Computed values

GeBi2Te4 in R3m by LDA -> electron effective mass 0.12 electron masses
triclinic TiSnSe4O12 in No. 2 by PBEsol -> electron effective mass 2.27 electron masses
monoclinic Cd2Sn3O8 in No. 12 by SCAN -> electron effective mass 0.23 electron masses
monoclinic GeCSi10 in No. 8 by PBEsol (remark: doubtful: the gap is so narrow that the bands may be inverted) -> electron effective mass 0.30 electron masses
rhombohedral Pb5S4Se in No. 166 by BLYP (remark: doubtful) -> electron effective mass 0.16 electron masses
orthorhombic Pb4SSeTe2 in No. 25 by rev-vdW-DF2 -> electron effective mass 0.14 electron masses
rhombohedral BiSbSeTe2 in No. 160, ultrathin sheet, 1 layer by LDA -> electron effective mass 0.10 electron masses
orthorhombic Mo2WO9 in No. 65 by r2SCAN (remark: doubtful: the gap is so narrow that the bands may be inverted) -> electron effective mass 0.23 electron masses
WMoS3Se in Cm, sheet, 1 layer by r2SCAN+D3(BJ) -> electron effective mass 0.40 electron masses
orthorhombic antimony(III) selenide in No. 62, ultrathin sheet, 2 layers by PBEsol+D3 (remark: doubtful) -> electron effective mass 0.19 electron masses
rhombohedral Zn5CdS2Se4 in No. 146 by PBEsol -> electron effective mass 0.11 electron masses
monoclinic Sn2GeSiO8 in No. 10 by optB88-vdW -> electron effective mass 0.21 electron masses